First-principles data

caesium nickel fluoride (CsNiF₃) (space group R3m, no. 160), cobalt atom occupying a nickel lattice site (site 1 of 2), site fraction 1/6; r²SCAN; net spin moment of the cell: 5 μB; largest spin moment on one atom: 2.670 μB
YSc₂N₃ (space group Pmmn, no. 59), (100) surface plane, 9.7 Å thick; HSE; electron affinity: 1.96 eV
NbMoTi₂O₈ (space group C222, no. 21); r²SCAN; net magnetic moment: 0.25 μB/atom
monoclinic digallium trisulfide (space group Cc, no. 9), germanium atom occupying a sulfur lattice site (site 1 of 3), site fraction 1/24; HSE; calculated gap between filled and empty levels: 1.481 eV
Li₂ReBr₆ (space group P-31m, no. 162), ultrathin sheet, 2L; HISS (remark: not the ground state); ionization energy: 7.92 eV
Ca₂Pt₄AgGa₃ (space group P-4m2, no. 115), neutral vacant platinum site (site 3 of 3), 40-atom host supercell, chemical potentials taken from the elemental phases; optB88-vdW (remark: doubtful: it includes the strain energy of another functional's geometry); formation energy: 0.81 eV
HfMoSi (space group P-62m), (10-10) surface, 6.1 Å film; r²SCAN; work function: 4.09 eV
Sc₄RuRh₂Sn (space group R-3m, no. 166), neutral tin-on-scandium antisite defect (14-fold site), 32-atom host supercell, chemical potentials taken from the elemental phases; PET-OMAD-S (machine-learned potential); formation energy: 0.56 eV
Ca₂Rh (space group I4/mcm, no. 140), (100) surface plane, 10.4 Å thick; HSE; work function: 2.62 eV
Ti₃RuPd₄ (space group P4/mmm, no. 123), platinum atom occupying a palladium lattice site (next to 8 Pd, 1 Ru and 5 Ti), site fraction 1/16; PET-OMAD-S (machine-learned potential); substitution energy: -0.44 eV
FePdAl₂ (space group P4/mmm, no. 123), zinc atom occupying an aluminum lattice site, site fraction 1/16; r²SCAN (remark: doubtful: the average over energy may be far from the value at the Fermi level itself, and can even change the other way); density of states within about 0.4 eV of the Fermi level: 0.359 states/eV per atom
Mg2AuGaSe4 (space group I-42m), (100) surface, 5.9 Å film; r²SCAN; calculated smallest direct gap: 2.030 eV
YRhPO (space group P4/nmm, no. 129), (101) surface plane, 10.5 Å thick; PBEsol+DMFT; largest lasting moment of a d shell in the paramagnet: 0.039 μB; largest instantaneous moment of a d shell: 1.201 μB; mass enhancement of the quasiparticles: 1.039
Zr2Zn3 (space group Fdd2); optPBE-vdW; calculated band gap: 0.00 eV
Hf3Zr2S6Te4 (space group Cm), sheet, 2 layers; rev-vdW-DF2 (remark: doubtful); work function: 5.18 eV
CrFeSb4 (space group P2/m), (110) surface, 5.5 Å film; r²SCAN; work function: 4.14 eV
MgZrPdCu (space group F-43m, no. 216), (110) surface plane, 9.1 Å thick; mBEEF; density of states within about 0.2 eV of the Fermi level: 0.722 states/eV per atom
Sc₄FeZn₃ (space group P4/mmm, no. 123), (110) surface plane, 4.5 Å thick; HSE (remark: doubtful: it includes the strain energy of another functional's geometry); surface energy: 1.52 J/m2
BaLaTe₂ (space group R-3m, no. 166), (10-10) surface plane, 8.0 Å thick; r2SCAN+SOC; density of states within about 0.2 eV of the Fermi level: 0.879 states/eV per atom
CaAu₆Si₂ (space group P4/mmm, no. 123), platinum atom occupying a gold lattice site (14-fold site), site fraction 1/24; r²SCAN; lattice constant a: 4.450 Å; lattice constant c: 8.299 Å; mean distance from the doped site to its 14 nearest neighbours: 2.970 Å; change in volume per atom: -0.322 %
ZnBi₂F₈ (space group C2/m, no. 12); HSE; lattice constant a: 9.920 Å; lattice constant b: 7.308 Å; lattice constant c: 4.811 Å
CsSiP₂O₇F (space group P2₁, no. 4), antimony atom occupying a phosphorus lattice site (site 2 of 2), site fraction 1/8; LDA (remark: doubtful: it includes the strain energy of another functional's geometry); substitution energy: 5.67 eV
Li₆NCl₃ (space group P-3m1, no. 164), (11-20) surface plane, 7.2 Å thick; r²SCAN; ionization energy: 3.52 eV
Na₂TlSbI₆ (space group R3, no. 146), neutral vacant sodium site (site 1 of 2), 30-atom host supercell; HISS; calculated widest gap near the Fermi level: 2.035 eV; calculated gap between filled and empty levels: 0.000 eV
Co4Zn (space group I4/m), (110) surface, 11.8 Å film; HSE; calculated band gap: 0.00 eV
La₂Fe₃ (space group P-3m1, no. 164), (10-10) surface plane, 3.5 Å thick; PBEsol+SOC; surface energy: 1.47 J/m2
TiW₈ (space group I4/mmm, no. 139), (110) surface plane, 13.4 Å thick; r²SCAN; mean distance to the nearest neighbour: 2.703 Å; distance between the film's outermost nuclei: 11.14 Å; shortest distance between two atoms: 2.674 Å
Mo₂SSe₂Te, bromine atom occupying a sulfur lattice site in a sheet, 25% Br substitution; r²SCAN; calculated widest gap near the Fermi level: 0.972 eV; calculated gap between filled and empty levels: 0.152 eV
HfTaC₂ (space group P4/nmm, no. 129), (110) surface plane, 6.8 Å thick; HSE; calculated band gap: 0.00 eV
SrPd₁₂ (space group Immm, no. 71), neutral nitrogen in an interstitial position, 26-atom host supercell; SOGGA; density of states within about 0.4 eV of the Fermi level: 1.309 states/eV per atom
Co₆NiGe₄ (space group P3m1, no. 156), neutral vacant cobalt site (site 5 of 6), 33-atom host supercell; r²SCAN; density of states within about 0.4 eV of the Fermi level: 0.702 states/eV per atom; spin polarisation near the Fermi level: -46.03 %; net spin moment of the cell: 20.96 μB; largest spin moment on one atom: 1.798 μB
CaMgS₂O₈ (space group P-3m1, no. 164), copper atom occupying a magnesium lattice site, site fraction 1/6; PBEsol+U; net spin moment of the cell: 1 μB; largest spin moment on one atom: 0.759 μB